1. Cu (Fm-3m, #225), Zn-N pair (Zn on Cu's site and interstitial N), cell with 108 lattice sites, defect–defect distance 3.16 Å, 3 bridging host atoms, N 6-fold coordinated to Cu: DFT-r2SCAN (remark: not checked against measurements) Eb (positive if bound) 0.004 eV
2. a-InZnO (In:Zn = 1:3), O atom (neighbours Zn at 1.96 Å (which has 4 O), Zn at 2.02 Å (4 O), Zn at 2.03 Å (4 O), In at 2.13 Å (5 O)), no defects, quench #1, broadening = 1 eV, energy calibrated to expt. ZnO peak: LAK with a full core hole on r²SCAN geometries (remark: such values missed their lab check; a learned potential made the glass) O K-edge absorption onset at a cross section of 0.25 Mb 531.53 eV, O K-edge XAS centroid (528–548 eV) 538.69 eV, energy of the 1st of 4 peaks in the oxygen K-edge X-ray absorption spectrum 533.3 eV, energy of the 2nd of 4 maxima in the oxygen K-edge X-ray absorption spectrum 535.9 eV, position of the 3rd of 4 oxygen K-edge X-ray absorption peaks 539.3 eV, E_peak (O K-edge XAS, peak 4 of 4) 545.8 eV
3. amorphous In-Ga-Zn oxide (In:Ga:Zn = 1:3:6), Zn atom (neighbours O at 1.89, 1.96 and 1.97 Å; nearest metal Zn at 2.58 Å; 1.96 Å from the defect) at an O vacancy holding one H (charge 0; as H on metal; the missing O was bonded to 4 Zn; nearest metals Zn at 2.0 Å, Zn at 2.0 Å, Zn at 2.0 Å, Zn at 2.2 Å and Zn at 3.2 Å): HSE06 on r²SCAN geometries (remark: not checked against measurements; a learned potential made the glass; it may ionize in a larger cell; the isotropic part lacks core polarization; this form is never the stable one in HSE06) Fermi contact term a_iso for ⁶⁷Zn 275 MHz, principal ⁶⁷Zn hyperfine coupling constant of smallest magnitude 264 MHz, principal ⁶⁷Zn HFCC (middle in magnitude) 267 MHz, principal ⁶⁷Zn hyperfine coupling constant of largest magnitude 295 MHz
4. M-phase (P21/c) ZrO2 (-111) film with 5 layers of metal ions and vacuum on both sides, per face and per 44 Å² cell: 1 O exchanged, each for 2 F: one-shot HSE06 on r²SCAN+rVV10 orbitals and geometries (remark: not checked against measurements; the k-mesh can miss a band edge) two-surface average ionization energy (IE) 8.14 eV, Eea averaged over the two sides 2.69 eV, calculated electronic band gap (counting any surface states) 5.45 eV
5. In9Pt13 (C2/m, #12), r2SCAN-optimized geometry with lattice parameters b < c < a: LAK + Boltzmann transport with a constant mean free path (remark: the same calculation in r2SCAN missed its lab check; the mean Hall coefficient's sign depends on the scattering that is assumed) directionally averaged low-field Hall coefficient R0 at T = 295 K -2.00 ×10⁻¹⁰ m³/C
6. the reaction CH3C(CH3)O* → CH3CCH3* + O* on N/Ti-terminated TiN(100): RPBE//rev-vdW-DF2 forward barrier Ea,fwd, referenced to the adsorbed reactant 0.70 eV, transition-state energy referenced to the vapor-phase reactant 0.72 eV
7. Si, Fe_i-B_Si, charge +1, spin 2, about Cs symmetry, nucleus: Si with 4 Si at 2.36 to 2.42 Å and 1 Fe at 2.74 Å, 2.74 Å from the atom with the most spin: r²SCAN on HSE06 geometries spin density integrated over the atom's Voronoi cell 0.025 electrons
8. W (Im-3m, #229), compression ∥ [110], all other σij = 0: DFT-r2SCAN lateral strain normal to both the load axis and [001] at 11.2% axial compression 3.5 %, lateral strain normal to both the load axis and [001] at 12% axial compression 3.7 %, lateral strain normal to both the load axis and [001] at 12.5% axial compression 3.7 %, lateral strain normal to both the load axis and [001] at 13% axial compression 3.8 %, lateral strain normal to both the load axis and [001] at 14% axial compression 3.7 %